Simulation summary

Within HSE06, OsSbTe (P2₁/c, No. 14) is found to have a theoretical minimum direct band gap of 1.97 eV.
Within HSE06, GeSb₂Se₄ (R3m, No. 160) is found to have a theoretical minimum direct band gap of 0.32 eV.
beta-GaO(OH) (Pmn21) was studied in HSE06, where its theoretical minimum direct band gap equals 5.21 eV and its theoretical electronic band gap Eg with SOC included equals 5.21 eV. When GaO(OH) (α, Pnma) is measured, the optical gap is 5.27 eV (direct allowed transition, sol-gel dip-coated film on quartz, UV-VIS absorption).
Within r2SCAN+U+rVV10, Ni₂BiSbO₆ (P-1, No. 2) is found to have an elastic shear modulus of 75 GPa and an E of 192 GPa.
SnHfO₄ (Cmmm, No. 65) was studied in the study of doping limits (r2SCAN, against HSE06's band edges), where its E_CBM − E_pin for n-type doping equals -0.45 eV, its p-type dopability limit above the valence band edge equals 0.67 eV and its doping limit (lesser of n-type and p-type) equals -0.45 eV.
ordered Hg₀.₅Cd₀.₅S (I-42d, No. 122) was studied in DD-r2SCANH with spin-orbit coupling, where its theoretical bandgap energy equals 1.40 eV.
The (110) surface of Ra2AuScO4 (P4/mmm) was studied in r2SCAN (remark: may be polar), where its surface energy per unit area equals 1.73 J m-2.
SnAgYSb (P4/nmm, No. 129) was studied in r2SCAN, where its bulk modulus K equals 66 GPa.
calcium molybdenum oxide (CaMoO₄) (P4/nbm, No. 125) was studied in r2SCAN, where its elastic shear modulus equals 40 GPa and its E equals 104 GPa. Experiment gives CaMoO4 (I41/a) a Young's modulus of 103 GPa. Experiment gives CaMoO4 (tetragonal, I41/a) a shear modulus of 40 GPa (single crystal, 298 K, Hill average of single-crystal constants, adiabatic, ultrasonic pulse).
Within r2SCAN+rVV10, SnPb₃ (P-4m2, No. 115) (remark: with most of the surface rearranged) is found to have an area fraction of {001} facets in the Wulff shape of 1.2 %.
Within HSE06, CdCu₂GeTeS₃ (Cm, No. 8) is found to have a theoretical minimum direct band gap of 1.21 eV and a theoretical electronic band gap Eg with SOC included of 1.16 eV.
Ag2GeSeS2 (Cmc21) was studied in DD-r2SCANH with spin-orbit coupling, where its theoretical bandgap energy equals 1.55 eV.